Simulation summary

Calculations on SrAg2NpCl8 in P-1 with r²SCAN+U yield a magnetic moment at the Np site of 2.88 Bohr magnetons. Calculations on MnNi₄Pt₇ in #2 with r²SCAN yield a magnetic moment at the Mn site of 3.92 Bohr magnetons.